Calculated properties

We ran PBEsol on a (11-20)-oriented surface of Ag-Cu-Al compound AgCu3Al2 (space group P3m1) (6.9 Å film) and found that its work function Φ is 4.31 eV.
We ran r2SCAN+SOC on the barium magnesium germanide BaMg2Ge2 (space group I4/mmm) and found that its N(E) within ~0.2 eV of E_F is 0.236 states/eV per atom.
We ran PBEsol on chromium on the tungsten site in inverse trirutile WV2O6 (1 in 4) and found that its energy of substitution is -0.18 eV.
When MgLaAgSi2 (space group I-4m2) is calculated with OFR2 (remark: doubtful: it includes the strain energy of another functional's geometry), the formation energy per atom is -0.50 eV/atom.
We ran r²SCAN on a neutral gold antisite on the scandium site in Sc-Au-Al compound Sc2AuAl3 (space group R-3m) (24-atom cell) and found that its N(E) within ~0.4 eV of E_F is 0.594 states/eV per atom.
When mitrofanovite Pt3Te4 (space group R-3m) is calculated with PBEsol (remark: doubtful: two programs disagree under PBEsol), the formation energy per atom is -0.39 eV/atom.
When ordered In0.2Ga0.8Sb(100) surface (space group Imm2) (8.8 Å film) is calculated with r²SCAN, the electron affinity χ is 3.94 eV.
When the tungsten germanide WGe2 (space group I4/mmm) is calculated with TASK, the calculated VBM–CBM gap is 0.00 eV.